First-principles data

formula; symmetry; system; theory; binding energy (BE) of one additional He atom [eV]; partial atomic volume of a single added He atom [Å^3]; total magnetic moment of the cell with one extra He atom relative to the pristine cell [μB]
V4Ge2C; Pbam; He in an interstitial position; r2SCAN; -3.14; 6.0; 0.00